{"formula": "Mo2Ru2CoIrSi6", "sg": "Fmm2", "case": "+3.6% shear strain between [010] and [001]", "xc": "DFT-PBEsol", "lowest optical phonon at the zone centre (negative if imaginary) [cm⁻¹]": 117.6}
{"formula": "RuPd2NiGe2", "sg": "#115", "case": "+0.5% uniaxial strain along [001]", "xc": "DFT-PBEsol", "lowest optical phonon at the zone centre (negative if imaginary) [cm⁻¹]": 82.85}
{"formula": "Nb3Te2", "sg": "I4/mmm", "case": "-2% biaxial strain in the (001) plane", "xc": "HSE06+D3(BJ)", "lowest optical phonon at the zone centre (negative if imaginary) [cm⁻¹]": 63.56}
{"formula": "Mg3GeSe4", "sg": "I-42m", "case": "on the lattice of Mg3SnSe4", "xc": "DFT-PBEsol", "lowest optical phonon at the zone centre (negative if imaginary) [cm⁻¹]": 63.32, "mean electronic relative permittivity": 6.143, "long-wavelength refractive index (mean over directions)": 2.478, "birefringence (extraordinary less ordinary index)": -0.071}
{"formula": "MgC2", "sg": "P42/mnm", "case": "+0.5% biaxial strain in the (001) plane", "xc": "DFT-r2SCAN", "lowest optical phonon at the zone centre (negative if imaginary) [cm⁻¹]": -107.1, "mean electronic relative permittivity": 3.895, "long-wavelength refractive index (mean over directions)": 1.974, "birefringence (extraordinary less ordinary index)": -0.156}
{"formula": "Sr3Au2Mg2P4", "sg": "#164", "case": "on the lattice of Sr3Ag2Mg2P4", "xc": "PET-OMAD-S (machine-learned potential)", "lowest optical phonon at the zone centre (negative if imaginary) [cm⁻¹]": 46.64}
{"formula": "SrCaAgSb", "sg": "F-43m", "xc": "MACE-MPA-0 (machine-learned potential)", "lowest optical phonon at the zone centre (negative if imaginary) [cm⁻¹]": 66.39}
{"formula": "Ti5WIn2", "sg": "#139", "xc": "DFT-HSE06", "lowest optical phonon at the zone centre (negative if imaginary) [cm⁻¹]": -50.71}
{"formula": "Pt4Cu", "sg": "I4/mmm", "xc": "DFT-HSE06", "lowest optical phonon at the zone centre (negative if imaginary) [cm⁻¹]": 58.52}
{"formula": "Cs2Li4Br5Cl", "sg": "#121", "case": "at 0.5 GPa", "xc": "PET-OMat-S+D3(BJ) (machine-learned potential)", "lowest optical phonon at the zone centre (negative if imaginary) [cm⁻¹]": 52.06}
{"formula": "Cs2Na2Cd2Te3Se", "sg": "C2", "xc": "PET-OMAD-S (machine-learned potential)", "lowest optical phonon at the zone centre (negative if imaginary) [cm⁻¹]": 29.86}
{"formula": "PtAu3", "sg": "#123", "xc": "DFT-r2SCAN", "lowest optical phonon at the zone centre (negative if imaginary) [cm⁻¹]": 55.29}
{"formula": "Ag2ZnSiTe4", "sg": "#82", "xc": "PET-OMat-S (machine-learned potential)", "lowest optical phonon at the zone centre (negative if imaginary) [cm⁻¹]": 26.69}
{"formula": "Y2ScAu3O6", "sg": "#12", "xc": "DFT-PBEsol", "lowest optical phonon at the zone centre (negative if imaginary) [cm⁻¹]": -54.15, "mean electronic relative permittivity": 6.305, "long-wavelength refractive index (mean over directions)": 2.511}
{"formula": "ZrMnCoGe", "sg": "F-43m", "xc": "GAM", "lowest optical phonon at the zone centre (negative if imaginary) [cm⁻¹]": 216.5}
{"formula": "La2NiSb", "sg": "#38", "xc": "DFT-r2SCAN", "lowest optical phonon at the zone centre (negative if imaginary) [cm⁻¹]": 44.39}
{"formula": "MgCdZn2O4", "sg": "#156", "xc": "DFT-PBEsol", "lowest optical phonon at the zone centre (negative if imaginary) [cm⁻¹]": 46.73, "mean lattice thermal conductivity at 300 K [W/(m K)]": 12.80, "lattice thermal conductivity across the c axis at 300 K [W/(m K)]": 16.49, "lattice thermal conductivity along the c axis at 300 K [W/(m K)]": 5.398, "mean lattice thermal conductivity at 300 K with a single isotope of each element [W/(m K)]": 13.54}
{"formula": "ZrTi3Mo6Cr2", "sg": "#160", "case": "on the lattice of Hf3ZrMo6Cr2", "xc": "MACE-MPA-0 (machine-learned potential)", "lowest optical phonon at the zone centre (negative if imaginary) [cm⁻¹]": 80.39}
{"formula": "ScGe2", "sg": "Cmcm", "case": "+2% biaxial strain in the (001) plane, other dimensions held", "xc": "HSE12s", "lowest optical phonon at the zone centre (negative if imaginary) [cm⁻¹]": 80.69}
{"formula": "Zn3S2Te", "sg": "#119", "xc": "PET-OMat-S (machine-learned potential)", "lowest optical phonon at the zone centre (negative if imaginary) [cm⁻¹]": 55.43}
{"formula": "Ca2LaTaO6", "sg": "#148", "xc": "DFT-PBEsol", "lowest optical phonon at the zone centre (negative if imaginary) [cm⁻¹]": 117.1}
{"formula": "CuPN2", "sg": "I-42d", "case": "-0.8% biaxial strain in the (110) plane", "xc": "DFT-PBEsol", "lowest optical phonon at the zone centre (negative if imaginary) [cm⁻¹]": 116.3, "mean electronic relative permittivity": 6.857, "long-wavelength refractive index (mean over directions)": 2.619}
{"formula": "NaAgF6", "sg": "R-3m", "case": "at 1.5 GPa", "xc": "DFT-HSE06", "lowest optical phonon at the zone centre (negative if imaginary) [cm⁻¹]": -51.49}
{"formula": "GaCl", "sg": "#63", "case": "+1.6% uniaxial strain along [001], other dimensions held", "xc": "PET-OMat-S+D3(BJ) (machine-learned potential)", "remark": "doubtful: it relaxed to a cell whose proportions differ from the given one's by over 8%", "lowest optical phonon at the zone centre (negative if imaginary) [cm⁻¹]": 64.61}